PBEsol predicts that TaV2Si6 (#21) (-1.5% biaxial strain parallel to (001)) has an electronic density of states near the Fermi level (within about 0.2 eV) of 0.512 states/eV per atom, a total energy per atom referenced to zero strain of 8.427 meV per atom and a half-trace of the in-plane stress tensor (compression negative) of -6.868 GPa.

r2SCAN predicts that Au6InSb (#139) has an electronic density of states near the Fermi level (within about 0.2 eV) of 0.297 states/eV per atom, a Voigt–Reuss–Hill shear modulus of 20.77 GPa, a Young's modulus E in the Hill approximation of 58.74 GPa, an elastic modulus C11 of 141.2 GPa, an elastic modulus C12 of 75.99 GPa and an elastic modulus C13 of 102.3 GPa.

r2SCAN+D3(BJ) gives TaTi2S2Se4 (#8) (under biaxial strain of -1.5% in the (001) plane, other dimensions fixed) an electronic density of states near the Fermi level (within about 0.2 eV) of 0.397 states/eV per atom, a total energy per atom referenced to zero strain of 5.215 meV per atom and a half-trace of the in-plane stress tensor (compression negative) of -2.643 GPa.

HSE06 predicts that WRu3 (#221) has an electronic density of states near the Fermi level (within about 0.2 eV) of 0.695 states/eV per atom and a mean Fermi speed of 6.011 10⁵ m/s.

GAM gives In5As2Sb3 (#71) an electronic density of states near the Fermi level (within about 0.2 eV) of 0.649 states/eV per atom.

WC gives V2Ni3 (#63) an electronic density of states near the Fermi level (within about 0.2 eV) of 1.133 states/eV per atom, a near-EF spin polarization of -7.30 % and a largest atomic spin magnetic moment of 0.395 μB.

LDA predicts that In4Bi (P-3m1) (+1.2% shear strain between [0001] and [11-20]) has an electronic density of states near the Fermi level (within about 0.2 eV) of 0.395 states/eV per atom, a total energy per atom referenced to zero strain of 0.129 meV per atom and a shearing stress of 0.135 GPa.

PBEsol predicts that HfNbCoGe2 (#12) (under biaxial strain of +2% in the (001) plane, other dimensions fixed) has an electronic density of states near the Fermi level (within about 0.2 eV) of 0.589 states/eV per atom, a total energy per atom referenced to zero strain of 15.04 meV per atom and a half-trace of the in-plane stress tensor (compression negative) of 7.627 GPa.

r2SCAN gives TaHg5 (#123) (remark: doubtful: it relaxed to a cell whose proportions differ from the given one's by over 8%) an electronic density of states near the Fermi level (within about 0.2 eV) of 0.490 states/eV per atom.

WC predicts that UPt (Cmcm) (+2.4% biaxial strain in the (001) plane) has an electronic density of states near the Fermi level (within about 0.2 eV) of 2.180 states/eV per atom, a mean Fermi speed of 1.438 10⁵ m/s and a near-EF spin polarization of 30.66 %.

r2SCAN+rVV10 predicts that TiSe3 (#63) has an electronic density of states near the Fermi level (within about 0.2 eV) of 0.070 states/eV per atom.

r2SCAN+SOC predicts that CaPtInSn (#36) (under 2 GPa pressure) has an electronic density of states near the Fermi level (within about 0.2 eV) of 0.326 states/eV per atom.

PBEsol predicts that SrIr2O6 (#162) (+0.75% strain applied along the [0001] axis) has an electronic density of states near the Fermi level (within about 0.2 eV) of 0.814 states/eV per atom, a near-EF spin polarization of 15.36 % and a largest atomic spin magnetic moment of 0.386 μB.

r2SCAN+rVV10 gives IrCo3 (#221) (remark: doubtful) an electronic density of states near the Fermi level (within about 0.2 eV) of 0.837 states/eV per atom and a near-EF spin polarization of -47.26 %.

r2SCAN predicts that BaRuN3 (#63) has an electronic density of states near the Fermi level (within about 0.2 eV) of 0.307 states/eV per atom.

PBEsol predicts that Y2Co4Si3P (#99) (-1% strain applied along the [110] axis) has an electronic density of states near the Fermi level (within about 0.2 eV) of 0.624 states/eV per atom, a near-EF spin polarization of 13.39 %, a largest atomic spin magnetic moment of 0.260 μB, a total energy per atom referenced to zero strain of 0.971 meV per atom and a uniaxial stress σ (positive in tension) of -2.282 GPa.

r2SCAN predicts that Nb4Al3 (I4/mmm) (+3% biaxial strain in the (001) plane, other dimensions held) has an electronic density of states near the Fermi level (within about 0.2 eV) of 0.829 states/eV per atom, a total energy per atom referenced to zero strain of 29.62 meV per atom and a half-trace of the in-plane stress tensor (compression negative) of 8.848 GPa.

HSE06 predicts that delta-AuSn (under uniaxial strain of +1.5% in the [0001] direction, other dimensions fixed) has an electronic density of states near the Fermi level (within about 0.2 eV) of 0.300 states/eV per atom and a mean Fermi speed of 12.96 10⁵ m/s.

r2SCAN+D3(BJ) gives Ta2Te3 (#12) (under biaxial strain of +1% in the (001) plane, other dimensions fixed) an electronic density of states near the Fermi level (within about 0.2 eV) of 0.314 states/eV per atom, a total energy per atom referenced to zero strain of 1.769 meV per atom and a half-trace of the in-plane stress tensor (compression negative) of 1.109 GPa.

PBEsol gives BaAg2AlSe4 (#121) an electronic density of states near the Fermi level (within about 0.2 eV) of 0.359 states/eV per atom.

HSE06 gives LaPt4Ag (#216) an electronic density of states near the Fermi level (within about 0.2 eV) of 0.560 states/eV per atom, a Voigt–Reuss–Hill shear modulus of 69.10 GPa, a Young's modulus E in the Hill approximation of 182.3 GPa, an elastic modulus C11 of 243.4 GPa, an elastic modulus C12 of 130.2 GPa and an elastic modulus C44 of 78.96 GPa.

LDA gives NbS2 (R-3m) (+4.5% uniaxial strain along [1-100]) an electronic density of states near the Fermi level (within about 0.2 eV) of 0.654 states/eV per atom and a mean Fermi speed of 4.117 10⁵ m/s.

PBEsol gives Ta3Zr2Fe2 (#12) (-1.2% biaxial strain parallel to (001)) an electronic density of states near the Fermi level (within about 0.2 eV) of 0.846 states/eV per atom, a total energy per atom referenced to zero strain of 2.940 meV per atom and a half-trace of the in-plane stress tensor (compression negative) of -2.480 GPa.

optPBE-vdW gives CaIrNi (#74) an electronic density of states near the Fermi level (within about 0.2 eV) of 0.748 states/eV per atom.

r2SCAN gives Ti6CdSn (#25) (in the Ti6InSn lattice) an electronic density of states near the Fermi level (within about 0.2 eV) of 0.854 states/eV per atom.

r2SCAN+rVV10 gives Ag6Cu2Zn (#69) an electronic density of states near the Fermi level (within about 0.2 eV) of 0.271 states/eV per atom.

HSE06 gives CoPd2PtTe6 (R-3) an electronic density of states near the Fermi level (within about 0.2 eV) of 0.340 states/eV per atom.

WC predicts that ZrNbSi2Bi2 (#99) has an electronic density of states near the Fermi level (within about 0.2 eV) of 0.305 states/eV per atom.

HSE06 gives Ta2Co (I4/mcm) an electronic density of states near the Fermi level (within about 0.2 eV) of 0.652 states/eV per atom.

r2SCAN gives Zr2HfPdSi4 (#6) an electronic density of states near the Fermi level (within about 0.2 eV) of 0.462 states/eV per atom.

LAK predicts that Nb2TaSiGe5 (#5) has an electronic density of states near the Fermi level (within about 0.2 eV) of 0.344 states/eV per atom.

r2SCAN predicts that NbCo3 (#225) (in the NbCu3 lattice) has an electronic density of states near the Fermi level (within about 0.2 eV) of 1.062 states/eV per atom, a mean Fermi speed of 2.221 10⁵ m/s, a near-EF spin polarization of -29.63 % and a largest atomic spin magnetic moment of 2.028 μB.